PET-OMat-S (machine-learned potential) gives ordered Hg0.2Zn0.8Te (I-4m2, No. 119) (sheared by +2.4% between the [100] and [001] axes) (remark: without LO-TO splitting) a highest-frequency Γ mode without LO–TO splitting of 185 cm-1.

vdW-DF3-opt2 predicts that PdAuIn2 (P4/mmm) (remark: without LO-TO splitting) has a highest-frequency Γ mode without LO–TO splitting of 149 cm-1.

PBEsol gives MgNScZr2 (P4/mmm, No. 123) (+2.4% (001) biaxial strain) (remark: without LO-TO splitting) a highest-frequency Γ mode without LO–TO splitting of 551 cm-1.

PBEsol predicts that Ag3AlSr2 (Cm, No. 8) (remark: without LO-TO splitting) has a highest-frequency Γ mode without LO–TO splitting of 233 cm-1.